Computed values

| Formula | System | Theory | Bader atomic charge of the Cu atom taking part in the reaction, at the transition state [e] |
|---|---|---|---|
| bare Cu(110) slab | reaction H2 → H* + H*, lateral cell area: 1.08 nm² | r2SCAN+rVV10 | 0.12 |